DFT results

CaZnP2O7 in P21 by r2SCAN+rVV10 → average volume per atom 13 Å³ per atom
C-containing Si(001) at +2.4% strain in equilibrium with a reservoir of Sb at Δμ = −0.42 eV by r2SCAN → surface energy γ 0.708 J/m², clearing potential Δμ<sub>clear</sub> -1.13 eV, average surface stress 0.0752 N/m, distance in μ from phase coexistence 0.68 eV